DFT results

When cubic TiV2Rh (F-43m) is calculated with r²SCAN, the real relative permittivity (n² − k²) at 633 nm is 8.3 and the Im(ε) at 633 nm is 30. When tetragonal PaAs2 (P4/nmm) is calculated with r²SCAN, the real relative permittivity (n² − k²) at 633 nm is 13 and the Im(ε) at 633 nm is 26. We ran r²SCAN on tetragonal Sr2Zn4AlSi3 (P-4m2) and found that its real relative permittivity (n² − k²) at 633 nm is 15 and its Im(ε) at 633 nm is 18. We ran r²SCAN on Y3Ag3Zn2 (P-62m) and found that its real relative permittivity (n² − k²) at 633 nm is -0.40 and its Im(ε) at 633 nm is 16. We ran r²SCAN on orthorhombic Sr2In3Ge (Pmm2) and found that its real relative permittivity (n² − k²) at 633 nm is 8.3 and its Im(ε) at 633 nm is 22. We ran r²SCAN on orthorhombic Y3Ag4Sn4 (Immm) and found that its real relative permittivity (n² − k²) at 633 nm is 7.4 and its Im(ε) at 633 nm is 20. When In3Ga4Sn2 (P-1) is calculated with r²SCAN, the real relative permittivity (n² − k²) at 633 nm is -31 and the Im(ε) at 633 nm is 27. When tetragonal Ti5Co4Au (P4/mmm) is calculated with r²SCAN, the real relative permittivity (n² − k²) at 633 nm is 7.0 and the Im(ε) at 633 nm is 16. When tetragonal MgRh4Zn2Sn (P4/mmm) is calculated with r²SCAN, the real relative permittivity (n² − k²) at 633 nm is 0.09 and the Im(ε) at 633 nm is 17. We ran r2SCAN+rVV10 on monoclinic NiZr2Se6 (C2/m) and found that its real relative permittivity (n² − k²) at 633 nm is 6.4 and its Im(ε) at 633 nm is 7.3. We ran r²SCAN on MoCrFe4 (F-43m) and found that its real relative permittivity (n² − k²) at 633 nm is 0.97 and its Im(ε) at 633 nm is 39. When Ti2Al3 (P4/m) is calculated with r²SCAN, the real relative permittivity (n² − k²) at 633 nm is 0.72 and the Im(ε) at 633 nm is 20. When orthorhombic BiSb2Se4 (Cmcm) is calculated with r2SCAN+rVV10, the real relative permittivity (n² − k²) at 633 nm is 6.9 and the Im(ε) at 633 nm is 28. We ran r²SCAN on cubic Zr3Al2O (P4_132) and found that its real relative permittivity (n² − k²) at 633 nm is 2.6 and its Im(ε) at 633 nm is 20. We ran r²SCAN on tetragonal YAg2Al2 (I4/mmm) and found that its real relative permittivity (n² − k²) at 633 nm is -3.5 and its Im(ε) at 633 nm is 9.8. We ran r²SCAN on tetragonal TaRh8 (I4/mmm) and found that its real relative permittivity (n² − k²) at 633 nm is -18 and its Im(ε) at 633 nm is 26. We ran r²SCAN on tetragonal Ba2Cu3AuSb4 (P-4m2) and found that its real relative permittivity (n² − k²) at 633 nm is 9.1 and its Im(ε) at 633 nm is 10. We ran r²SCAN on tetragonal Pd3CuBe2 (P4/mmm) and found that its real relative permittivity (n² − k²) at 633 nm is -9.4 and its Im(ε) at 633 nm is 18. When tetragonal LaZnBi2 (P4/nmm) is calculated with r2SCAN+rVV10, the real relative permittivity (n² − k²) at 633 nm is 4.1 and the Im(ε) at 633 nm is 28. When tetragonal Y2NiCuC (P4/mmm) is calculated with r²SCAN, the real relative permittivity (n² − k²) at 633 nm is 1.6 and the Im(ε) at 633 nm is 13. We ran r²SCAN on Mg4Pt2Au3 (C2/m) and found that its real relative permittivity (n² − k²) at 633 nm is -13 and its Im(ε) at 633 nm is 13. When tetragonal SrAu6Sn2 (P4/mmm) is calculated with r²SCAN, the real relative permittivity (n² − k²) at 633 nm is 0.03 and the Im(ε) at 633 nm is 24. We ran r²SCAN on monoclinic La3IrC4 (C2/m) and found that its real relative permittivity (n² − k²) at 633 nm is -1.5 and its Im(ε) at 633 nm is 9.3. When tetragonal Y2Ir3CuSi4 (P-4m2) is calculated with r²SCAN, the real relative permittivity (n² − k²) at 633 nm is -8.1 and the Im(ε) at 633 nm is 11.